{"compound": "N2VW", "space_group": "P6_3/mmc, No. 194", "method": "r²SCAN", "remark": "doubtful: it includes the strain energy of another functional's geometry", "heat of formation [eV/atom]": -0.8}
{"compound": "Ga3InS4", "space_group": "P3m1, No. 156", "method": "LDA", "remark": "doubtful: it includes the strain energy of another functional's geometry", "heat of formation [eV/atom]": -0.7}
{"compound": "Hf3Ti5Si8", "space_group": "Pm", "system": "+1.5% biaxial strain in the (001) plane", "method": "GGA-PBE", "remark": "doubtful: the average over energy may be far from the value at the Fermi level itself, and can even change the other way", "DOS near E_F (about ±0.4 eV) [states/eV per atom]": 0.407}
{"compound": "GeS2Se2Si", "space_group": "C2, No. 5", "system": "-0.5% uniaxial strain along [001]", "method": "HSE06@PBE", "computed minimum direct band gap [eV]": 2.618}
{"compound": "B2In2P3Sb", "space_group": "Fmm2, No. 42", "method": "PET-OMat-S (machine-learned potential)", "shear modulus (VRH average) [GPa]": 20.51, "Young's modulus E in the Hill approximation [GPa]": 56.19, "isotropic Poisson ratio (VRH)": 0.370, "polycrystalline P-wave velocity [km s⁻¹]": 4.524, "transverse acoustic velocity v_T in polycrystalline form [km s⁻¹]": 2.054, "Θ_D (elastic) [K]": 254.4}
{"compound": "Ge3SnTe4", "space_group": "Pm, No. 6", "system": "+3% biaxial strain in the (001) plane, other dimensions held", "method": "LDA", "energy difference ΔE with respect to the unstrained lattice [meV/atom]": 12.33, "average in-plane stress (σ_xx + σ_yy)/2 (tensile > 0) [GPa]": 2.337}
{"compound": "AlIn5N6", "space_group": "P31m, No. 157", "method": "PET-OMat-S (machine-learned potential)", "heat of formation [eV/atom]": -0.2}
{"compound": "CuO3Zn2", "space_group": "P3m1, No. 156", "method": "vdW-DF-C09", "remark": "without LO-TO splitting", "highest optical phonon frequency at Γ [1/cm]": 516}
{"compound": "NO2SbSr", "space_group": "I4/mcm, No. 140", "method": "LDA", "heat of formation [eV/atom]": -1.7}
{"compound": "A-Gd2O3", "method": "GGA-PBE", "lattice constant a [Å]": 3.743, "length of lattice vector c [Å]": 5.960, "mass per unit volume [g cm⁻³]": 8.322, "mean nearest-neighbour distance [Å]": 2.325, "experimental value": "Gd2O3 (phase not stated): density = 7.407 g/cm³ (powder, 288 K, printed as relative density)"}
{"compound": "Co2Ge4NiZr", "space_group": "Pm, No. 6", "method": "GGA-PBEsol", "avg. NN distance at the Co site (10 neighbors) [Å]": 2.648}
{"compound": "MgO4Y2", "space_group": "I4/mmm, No. 139", "system": "on the lattice of MgLa2O4", "method": "GGA-PBEsol", "computed E_g [eV]": 2.7}